* Sc6IrO12 [R-3]: r²SCAN+rVV10 volume 11 Å³/atom
* titanium silicide (Ti2Si3) [Pmmn], (112) slab: r2SCAN surface energy 1.6 J/m2